First-principles data

PBEsol predicts that ordered ZnS₀.₇₅Se₀.₂₅ [P4̄m2] (at 8 GPa) has a lowest q = 0 optical phonon frequency ν_opt (minus sign if imaginary) of 56.45 cm-1, an average high-frequency dielectric constant of 6.388, a n∞ (orientational average) of 2.527 and a birefringence Δn (ne − no) of -0.004. r2SCAN+D3(BJ)-ATM predicts that NbAl₃O₇ [Cmcm] has a lowest q = 0 optical phonon frequency ν_opt (minus sign if imaginary) of -162.2 cm-1, an average high-frequency dielectric constant of 3.757 and a n∞ (orientational average) of 1.938. SOGGA gives AlB₂P₃ [P3m1] (at 12 GPa) a lowest q = 0 optical phonon frequency ν_opt (minus sign if imaginary) of 76.75 cm-1. HSE12 predicts that Zr₂HfB₆ [P6/mmm] has a lowest q = 0 optical phonon frequency ν_opt (minus sign if imaginary) of 209.2 cm-1. r2SCAN predicts that zircon-type LuVO4 [I41/amd] (+2.4% biaxial strain in the (001) plane) has a lowest q = 0 optical phonon frequency ν_opt (minus sign if imaginary) of 102.4 cm-1. r2SCAN gives ordered Sn₀.₃Ge₀.₁Si₀.₆ [R3m] (+1.12% shear strain between [0001] and [11-20]) a lowest q = 0 optical phonon frequency ν_opt (minus sign if imaginary) of 43.08 cm-1. r2SCAN predicts that LaLuCu2O2S2 [P4mm] has a lowest q = 0 optical phonon frequency ν_opt (minus sign if imaginary) of 45.87 cm-1. PBEsol predicts that SnHgLi₂SeTe₃ [Cm] has a lowest q = 0 optical phonon frequency ν_opt (minus sign if imaginary) of 30.25 cm-1. AM05 gives GaRu₂Cr [Fm3̄m] (on the lattice of CrMn2Ga) a lowest q = 0 optical phonon frequency ν_opt (minus sign if imaginary) of 266.3 cm-1. PBEsol gives GePtS₂Se₂ [Imm2] a lowest q = 0 optical phonon frequency ν_opt (minus sign if imaginary) of 77.24 cm-1, an isotropic average of the lattice thermal conductivity tensor at 300 K of 10.44 W m⁻¹ K⁻¹ and an isotropic average of the lattice thermal conductivity tensor at 300 K in the absence of isotopic disorder of 10.67 W m⁻¹ K⁻¹. r2SCAN predicts that Ag₂RhTi [I4/mmm] (remark: doubtful) has a lowest q = 0 optical phonon frequency ν_opt (minus sign if imaginary) of 34.60 cm-1. PET-OMat-S (machine-learned potential) gives ordered CdS₀.₄Se₀.₆ [R3m] (+0.5% biaxial strain in the (0001) plane) a lowest q = 0 optical phonon frequency ν_opt (minus sign if imaginary) of 25.65 cm-1. PBEsol predicts that In4GaP4Sb [R3m] has a lowest q = 0 optical phonon frequency ν_opt (minus sign if imaginary) of 27.48 cm-1. PET-OMat-S (machine-learned potential) gives Bi₂S₃ [P2₁/m] a lowest q = 0 optical phonon frequency ν_opt (minus sign if imaginary) of 38.67 cm-1. HISS predicts that Zn2GeO4 [Imma] (on the lattice of Zn2ZrO4) has a lowest q = 0 optical phonon frequency ν_opt (minus sign if imaginary) of -84.89 cm-1. LDA gives Sn₂Ag [Fm3̄m] a lowest q = 0 optical phonon frequency ν_opt (minus sign if imaginary) of 99.10 cm-1. HSE06 gives SnSc [Cmcm] a lowest q = 0 optical phonon frequency ν_opt (minus sign if imaginary) of 71.13 cm-1. PBEsol predicts that bixbyite In2O3 [Ia-3] (+2.4% biaxial strain in the (001) plane) has a lowest q = 0 optical phonon frequency ν_opt (minus sign if imaginary) of 94.95 cm-1. PBEsol gives Cd3ZnSe3Te [Pm] (-2.4% biaxial strain in the (010) plane) a lowest q = 0 optical phonon frequency ν_opt (minus sign if imaginary) of 31.14 cm-1. LDA gives GePb₂Te₃ [P3̄m1] (at 4 GPa) a lowest q = 0 optical phonon frequency ν_opt (minus sign if imaginary) of 40.91 cm-1. GFN1-xTB (tight binding) gives Ge3Si3C2 [Pmm2] (at 6 GPa) a lowest q = 0 optical phonon frequency ν_opt (minus sign if imaginary) of 66.08 cm-1. PBEsol predicts that D019 GaFe₃ (+0.8% uniaxial strain along [0001]) has a lowest q = 0 optical phonon frequency ν_opt (minus sign if imaginary) of 139.6 cm-1. PBEsol predicts that LuAgZn2 [Fm-3m] has a lowest q = 0 optical phonon frequency ν_opt (minus sign if imaginary) of 106.5 cm-1. r2SCAN predicts that Ti8Fe3Ni [P422] has a lowest q = 0 optical phonon frequency ν_opt (minus sign if imaginary) of 120.1 cm-1.